First-principles data

crystal & symmetry & theory & result \\
\hline
CuPd14W & P4/mmm & r2SCAN meta-GGA & atomic volume 14.7 Å^3/atom \\
Sn3CoSr & I4mm & r2SCAN meta-GGA & shear elastic modulus 28.9 GPa; elastic modulus 76.0 GPa; Poisson's coefficient ν 0.31; ρ_calc 6.89 g/cm3; bulk modulus B 67.5 GPa; Ranganathan–Ostoja-Starzewski anisotropy index 0.13 \\
AuNiS2 & P63/mmc & r2SCAN meta-GGA & absolute value of the nuclear quadrupole coupling constant of sulfur 2.77 MHz; highest-frequency S NQR line 1.39 MHz \\
AgNaF5 & C2/c & r2SCAN meta-GGA & average QTAIM atomic volume of Na 8.9 Å3; average QTAIM atomic volume of Ag 10.8 Å3; average QTAIM atomic volume of F 16.9 Å3 \\
Bi2TbK3Te6 & C2/m & r2SCAN+rVV10 & closest Tb–Te contact distance 3.11 Å; closest Bi–Te contact distance 3.15 Å; closest K–Te contact distance 3.49 Å \\
Cu4FeS4 & I-42m & HSE06 hybrid DFT & computed band-gap energy 0.00 eV \\
FeSrO3 & C2/m & r2SCAN+U & closest Fe–O contact distance 1.85 Å; closest Sr–O contact distance 2.60 Å \\
GaGeSb & P-3m1 & r2SCAN+rVV10 & DOS at the Fermi level (SOC included) 0.05 per eV per atom \\